Task: estimate the ωB97M-V/SMD//B3LYP-D4 result for the oxidation of the Si–H bond in the silicon cluster model SiH(SiH3)2–H by HO2⁻ in aqueous solution (microsolvated by 6 additional H2O, c(etchant) = 1 mol/L, oxidation in multiple steps) (remark: this method missed its lab check).
Answer: electronic energy of the pre-reaction complex with respect to the separated reactants -23.5 kJ mol⁻¹, ΔE‡_el (separated reactants → TS1, Si-O bond formation) -28.3 kJ mol⁻¹, electronic energy of the intermediate adduct with respect to the isolated reactants -37.7 kJ mol⁻¹, ΔE_el of the second saddle point vs. separated reactants, H-O forms, Si-H breaks and O-O breaks 38.0 kJ mol⁻¹ and relative electronic energy of the product complex (separated reactants set to zero) -472.2 kJ mol⁻¹

Q: What does ωB97M-V/SMD//B3LYP-D4 give for the aqueous cleavage of the Si-H bond of Si(CH3)3-H (a cluster model of hydrogen-rich SiC or SiCO) by water (pure water, 3 explicit water molecules added, direct reaction, no adduct formed) (remark: this method missed its lab check)?
A: The electronic energy of the pre-reaction complex with respect to the separated reactants is -18.2 kJ mol⁻¹, the electronic energy of transition state 1 (Si–H → Si–O exchange) vs. separated reactants is 137.8 kJ mol⁻¹, the electronic energy change from the separated reactants to the intermediate in which the bond is broken and the central atom bears a new group is 128.8 kJ mol⁻¹, the electronic energy of the second transition state (hydrogen transfer) with respect to the isolated reactants is 153.8 kJ mol⁻¹ and the relative electronic energy of the product complex (separated reactants set to zero) is -77.8 kJ mol⁻¹.